DFT results

Compound  Space group  Case  Method  Remark  Result
TiTa2Si3C6  #156  neutral Si_{Ta} (site 2 of 2), 36-atom cell  r²SCAN  -  mean density of states in a window of roughly ±0.4 eV centred on EF 0.231 states/eV per atom
RhHfAs  #62  Ga_{As}, 1 in 8  GGA-PBEsol  -  mean density of states in a window of roughly ±0.4 eV centred on EF 0.420 states/eV per atom
TiNb3Hf3C7  #8  -  r2SCAN-L  -  mean density of states in a window of roughly ±0.4 eV centred on EF 0.256 states/eV per atom
Cu3Au-type Ir3Ta  -  Rh_{Ir}, 1 in 24  r²SCAN  -  mean density of states in a window of roughly ±0.4 eV centred on EF 0.358 states/eV per atom
Sn3Pt12Sc  #123  -  rMS-RPBEl  -  mean density of states in a window of roughly ±0.4 eV centred on EF 0.419 states/eV per atom
Sc2SbTe  R-3m  Zr substituting for Sc, 1 in 14  mBEEF  -  mean density of states in a window of roughly ±0.4 eV centred on EF 0.529 states/eV per atom
Pt5ZrAs  #123  Si_{As}, 1 in 4  r2SCAN+D3(BJ)  -  mean density of states in a window of roughly ±0.4 eV centred on EF 0.366 states/eV per atom
TiPd2  I4/mmm  Cd substituting for Ti, 20% Cd  SOGGA  -  mean density of states in a window of roughly ±0.4 eV centred on EF 0.653 states/eV per atom
Ca3Pd2  R-3  neutral Ca-on-Pd antisite, 30-atom cell  r2SCAN+D3(BJ)  -  mean density of states in a window of roughly ±0.4 eV centred on EF 0.478 states/eV per atom
YCu4Ga6  P-6m2  Al substituting for Ga (12-fold site), 1 in 18  r²SCAN  -  mean density of states in a window of roughly ±0.4 eV centred on EF 0.297 states/eV per atom
ZnPt2RhO6  #65  Se_{O} (4-fold site), 1 in 18  GGA-PBEsol  -  mean density of states in a window of roughly ±0.4 eV centred on EF 0.303 states/eV per atom; spin polarization near the Fermi level -13.75 %; net spin magnetisation per cell 1.169 Bohr magnetons; largest atomic spin magnetic moment 0.281 Bohr magnetons
NiPt3Y2Ge4  #21  Gd_{Y}, 1 in 6  GGA-PBEsol  -  mean density of states in a window of roughly ±0.4 eV centred on EF 0.569 states/eV per atom; spin polarization near the Fermi level -4.85 %; net spin magnetisation per cell 7.068 Bohr magnetons; largest atomic spin magnetic moment 6.990 Bohr magnetons
GaCoFeRu  #216  -  r²SCAN  -  mean density of states in a window of roughly ±0.4 eV centred on EF 0.588 states/eV per atom; spin polarization near the Fermi level -21.96 %; largest atomic spin magnetic moment 3.016 Bohr magnetons
ZrHf5C3N3  #156  Mo_{Hf} (site 3 of 5), 1 in 15  HSE  -  mean density of states in a window of roughly ±0.4 eV centred on EF 0.177 states/eV per atom
GaPdMg  #187  -  HSE  doubtful  mean density of states in a window of roughly ±0.4 eV centred on EF 0.267 states/eV per atom
NiPtGe  #129  -  HSE  -  mean density of states in a window of roughly ±0.4 eV centred on EF 0.124 states/eV per atom
AlIrFeMn  #160  Zn_{Ir}, 1 in 8  HISS  -  mean density of states in a window of roughly ±0.4 eV centred on EF 0.280 states/eV per atom; spin polarization near the Fermi level -3.21 %; net spin magnetisation per cell 18.4 Bohr magnetons; largest atomic spin magnetic moment 4.206 Bohr magnetons
Al9Co2Sr  #191  Pt_{Co}, 1 in 4  HSE  -  mean density of states in a window of roughly ±0.4 eV centred on EF 0.144 states/eV per atom
CaRhSi  P4/nmm  As substituting for Si, 1 in 8  GGA-PBEsol  -  mean density of states in a window of roughly ±0.4 eV centred on EF 0.510 states/eV per atom
ZrHfCa2Sb4  #10  Se_{Sb} (next to 3 Ca, 1 Hf and 2 Zr), 1 in 16  r2SCAN+SOC  -  mean density of states in a window of roughly ±0.4 eV centred on EF 0.246 states/eV per atom
skutterudite Ru4LaAs12  -  -  rev-vdW-DF2  -  mean density of states in a window of roughly ±0.4 eV centred on EF 0.435 states/eV per atom
Al6Cu2Ru  #164  -  GGA-PBEsol  -  mean density of states in a window of roughly ±0.4 eV centred on EF 0.392 states/eV per atom
V15ZrC8S8  #156  -  r2SCAN+D3(BJ)-ATM  -  mean density of states in a window of roughly ±0.4 eV centred on EF 0.663 states/eV per atom
Rh4YLa2Sb3  #115  -  HSE  -  mean density of states in a window of roughly ±0.4 eV centred on EF 0.553 states/eV per atom
CuAgO2  #194  neutral V_{O}, 32-atom cell  GGA-PBEsol  -  mean density of states in a window of roughly ±0.4 eV centred on EF 0.632 states/eV per atom; spin polarization near the Fermi level 5.47 %; net spin magnetisation per cell 6.738 Bohr magnetons; largest atomic spin magnetic moment 0.733 Bohr magnetons
In2Pd4YCa  #187  W_{Ca}, 1 in 4  GGA-PBEsol  -  mean density of states in a window of roughly ±0.4 eV centred on EF 0.550 states/eV per atom
AuTiZr2  #123  neutral V_{Ti}, 32-atom cell  SG4  -  mean density of states in a window of roughly ±0.4 eV centred on EF 0.987 states/eV per atom
SnAl5Sr3Ba2  #187  -  r²SCAN  -  mean density of states in a window of roughly ±0.4 eV centred on EF 0.325 states/eV per atom
MgAg4Al2  R-3m  -  HSE  -  mean density of states in a window of roughly ±0.4 eV centred on EF 0.227 states/eV per atom
Ca3Ni4Si4N3  I4/mmm  Al substituting for Si (site 1 of 2), 12.5% Al  GGA-PBEsol  -  mean density of states in a window of roughly ±0.4 eV centred on EF 0.261 states/eV per atom
Ba4AsSe2  #63  -  HSE12s  -  mean density of states in a window of roughly ±0.4 eV centred on EF 0.531 states/eV per atom
In3AsSb2  #1  neutral Sb_{In} (next to 3 As, 2 In and 1 Sb), 36-atom cell  GGA-PBEsol  -  mean density of states in a window of roughly ±0.4 eV centred on EF 0.416 states/eV per atom